Simulation summary

| formula | symmetry | system | functional | remark | result |
|---|---|---|---|---|---|
| SrLaSi₃ | Cmcm, #63 | (100) surface plane, 9.0-Å-thick slab | hybrid DFT (HSE06) | doubtful: it includes the strain energy of another functional's geometry | surface energy σ 1.0 J/m2 |
| Ca₂Ni | Cmcm, #63 | (001) surface plane, 7.9-Å-thick slab | HISS | - | calculated band gap 0.0 eV |
| Ti₄Co₇Ge₆ | Im-3m, #229 | Au replacing Co (Au(Co)) (4-fold site), on 1 of 14 sublattice sites | optB88-vdW | - | DOS within ~0.4 eV of EF 0.876 states/eV per atom |
| DyNiSb₂ | P4/nmm, #129 | - | PBEsol+DMFT | - | maximum dynamically screened moment of a d shell in the paramagnetic state 0.073 Bohr magnetons; instantaneous d-shell moment (maximum over sites) 0.954 Bohr magnetons |
| LiInSi2O6 | C2/c | Ga substituting for Si, 1 in 8 | hybrid DFT (HSE06) | doubtful: it includes the strain energy of another functional's geometry | energy of substitution 6.1 eV |
| beta-indium monoselenide | - | ultrathin sheet, 2-layer | PET-OMAD-S+D3(BJ) (machine-learned potential) | - | cleavage energy Ecl 0.5 J/m2 |
| AgBiSF₂ | Cmcm, #63 | - | r2SCAN+D3(BJ) | - | atomic volume 19 A^3/atom |
| europium(II) chloride | Pnma, #62 | (010) surface plane, 6.6-Å-thick slab | hybrid DFT (HSE06) | - | calculated band gap 3.4 eV |
| BaInGe | P3m1, #156 | (11-20) surface plane, 9.1-Å-thick slab | DFT (r2SCAN) | - | DOS within ~0.2 eV of EF 0.587 states/eV per atom |
| ScPdCuSn | F-43m, #216 | - | DFT (r2SCAN) | - | formation enthalpy -0.6 eV atom⁻¹ |
| Hf3TaS2Se6 | P2/m | neutral Se vacancy (next to 1 Hf and 2 Ta), 36-atom cell, from the pure elements | SevenNet-0 (machine-learned potential) | doubtful: it includes the strain energy of another functional's geometry | E_f 2.1 eV |
| Sc4RhGa3 | P4/mmm | (110) surface, 9.3 Å film | DFT (r2SCAN) | - | surface energy σ 1.3 J/m2 |
| EuHfS3 | Pnma | (001) surface, 12.9 Å film | DFT (r2SCAN) | - | EA 4.0 eV |
| PtAu₄Ag | Cmc2₁, #36 | (010) surface plane, 14.8-Å-thick slab | rMS-RPBEl | - | E_vac − EF 4.9 eV |
| RuPtNi₂ | P4/mmm, #123 | - | DFT-PBEsol | without LO-TO splitting | top zone-centre optical mode 272 1/cm |
| PtPdNi₂ | R-3m, #166 | - | PBEsol+DMFT | - | maximum dynamically screened moment of a d shell in the paramagnetic state 0.527 Bohr magnetons; instantaneous d-shell moment (maximum over sites) 1.067 Bohr magnetons |
| TiTaAl4 | Cmcm | - | TM | - | DOS within ~0.4 eV of EF 0.436 states/eV per atom |
| AgZn₂AlSe₄ | I-42m, #121 | - | DFT (r2SCAN) | - | formation enthalpy -0.8 eV atom⁻¹ |
| Ge₅Si | C2/m, #12 | As replacing Si (As(Si)), on 1 of 6 sublattice sites | DFT (r2SCAN) | - | lattice constant a 13.26 Å; b-axis lattice constant 4.000 Å; c-axis lattice parameter 11.30 Å; mean dopant-site bond length (CN = 4) 2.511 Å; ΔV_atom/V_atom 1.397 % |
| Sr2TiO3F2 | P4/nmm | - | hybrid DFT (HSE06) | - | formation enthalpy -3.5 eV atom⁻¹ |
| Cu2HgGeTeS3 | Cm | - | DFT (r2SCAN) | - | formation enthalpy -0.3 eV atom⁻¹ |
| Hf₃Zr₃FeBi₂ | P-62m, #189 | - | DFT-PBEsol | - | formation enthalpy -0.4 eV atom⁻¹ |
| Te₂As₂S | P-1, #2 | ultrathin sheet, 2-layer | HSE06+D3(BJ) | - | EA 4.9 eV |
| Rh₂ZnB | Cmcm, #63 | (110) surface plane, 13.9-Å-thick slab | DFT (r2SCAN) | - | surface energy σ 2.2 J/m2 |